First-principles data

| Compound | Space group | Case | Theory | Remark | Result |
|---|---|---|---|---|---|
| hexagonal InAuLu | P-62m, No. 189 | after r2SCAN structural relaxation | r2SCAN + Boltzmann transport with a constant mean free path | this method missed its lab check; so anisotropic that a polycrystal's value can lie far from the mean | single-band carrier concentration at 295 K from the absolute value of the mean R$_H$ 0.331 ×10²² cm⁻³; ratio of Hall mobility to mean free path (in nm) at 295 K 7.86 cm² V⁻¹ s⁻¹ |
| wurtzite AlN with La on 25% of the cation sites, with the dopants confined to every second basal plane | - | stress-free, Al36La12N48 cell | DFT-LDA | - | static dielectric constant in the c-plane, strain-clamped 14.17; low-frequency dielectric constant for E ∥ c, clamped cell 13.21 |
| amorphous Si$_3$N$_4$ with surface densities of 4.3 NH$_2$ and 4.3 NH per nm² | - | reaction C2H2N3* + H* → triazole at a full inhibitor layer of 1,2,4-triazole (bound by triazole + NH2* → C2H2N3* + NH3; 3.4 per nm²), in-plane cell area 1.16 nm² | transition-state theory on rev-vdW-DF2//r2SCAN+rVV10 | r2SCAN+rVV10 missed its lab check on layers' densities and losses; a higher saddle may lie on the way; its edge-sharing tetrahedra may be unusually reactive; one patch of a glass that a learned potential made; the slab has a lower form | forward Arrhenius activation energy at 250 °C 1.62 eV; lg(k$_{forward}$/s⁻¹) at 250 °C -3.1 |
| amorphous InGaZnO$_4$ generated with a cooling rate of 270 K/ps | - | O atom (bonded to 3 In and 1 Ga; 3.06 Å from the defect) at an O vacancy holding two H (charge +2; as one H on metal and a hydroxyl; the missing O was bonded to 2 In, 1 Ga and 1 Zn; nearest metals Ga at 1.7 Å, Zn at 2.2 Å, In at 2.3 Å, In at 2.3 Å and In at 3.7 Å) | LAK on r2SCAN geometries | such values missed their lab check; a learned potential made the glass | ¹⁷O quadrupole coupling C_Q (eQV_zz/h) 2.16 MHz |
| pristine Ir(111) | - | C atom (in C3H9Si; bonded to 3 H and Si; one of 3 alike) of the adsorbed product of the step SiHMe3 → SiMe3* + H*, at a coverage of 0.98/nm² | r2SCAN+rVV10 | the product may have lower forms | smallest bond length d(C–H) 1.09 angstrom; longest C–H bond length 1.10 angstrom; internuclear distance of the carbon-silicon bond 1.88 angstrom; height above the topmost non-hydrogen atom of the adsorbate-free surface 3.3 angstrom |
| theta-TaN | P-6m2 | Mg on Ta's site next to a vacancy of Ta, in the lowest form on its migration path | DFT (r2SCAN) | not checked against measurements | relaxation volume -4.1 Å^3; on-site magnetic moment of the solute 0.1 μ_B; difference in total spin moment between the defective and perfect supercells, M(defect) − M(perfect) 0.9 μ_B |
| (0001) face of wurtzite-structure ZnO after hydroxylation, carrying 5.6 OH bridges per nm² | - | surface O atom (bonded to Zn, and to Zr of the adsorbate; 0.5 Å above the adsorbate-free surface's top heavy atom) beside the adsorbed product of the step O-H* + ZrCl4 → O-ZrCl3* + HCl, at a coverage of 0.92/nm² | PBEsol ΔSCF on r2SCAN+rVV10 geometries | its lab check passed, but had no case like this; the slab has an unscreened polarization field; the slab's own field lowers the top's lines by roughly 0.2 eV against the substrate's; the product may have lower forms | O 1s binding energy (referenced to the vacuum level of the adsorbate-free surface, calibrated to one measured line) 533.00 eV; binding energy offset of the oxygen 1s photoemission peak from the substrate's own peak -0.52 eV |
| gas-phase dissociation ZnCl(NEtMe) → Zn(NEtMe) + Cl | - | - | CCSD(T)//ωB97X-D3(BJ) | not checked against measurements | bond dissociation energy at 0 K 4.69 eV |
| Cl:Si$_{0.5}$Ge$_{0.5}$(100)-2×1 with one terminal Cl on each of the two atoms of every dimer | - | recoil ejection of GeCl from the surface, kick along the outward normal to the group GeCl as a whole, which has 2 Ge-Ge and 1 Ge-Si bonds to the surface and whose Ge lies 2.05 Å below the highest atom, 1.22 nm² cell at 0 K | PBEsol on r2SCAN geometries | not checked against measurements | single-point removal energy of neutral GeCl with no geometry optimization 5.00 eV |
| Ni$_3$Si (amorphous) | - | liquid-quenched | r2SCAN on PBEsol geometries | one sample is partly crystalline; a learned potential made the glass | approximate Ni contribution to the projected density of states at the Fermi level 97 %; approximate Si contribution to the projected density of states at the Fermi level 3 % |
| added Y atom in organosilicate glass (SiCOH), methyl-to-silicon ratio 2:3 | - | q = +2, ensemble mean over amorphous models, lowest-energy site in each | DFT (r2SCAN) | this method missed its lab check; the glass is a bond-switching model | d$_{min}$(Y–X), X = any neighbouring atom 2.36 angstrom |
| monoclinic HfO$_2$ | - | silicon-oxygen pair (Si$_{\mathrm{Hf}}$–O$_{\mathrm{i}}$), charge +1, spin 1/2, about C1 symmetry, nucleus: Si with 6 O at 1.72 to 1.88 Å, part of the defect, 1.83 Å from the atom with the most spin | DD-PBE0 on HSE06 geometries | the isotropic part lacks core polarization | isotropic part of the ²⁹Si hyperfine tensor 16.5 MHz; b(²⁹Si) (A∥ = a + 2b) -0.46 MHz |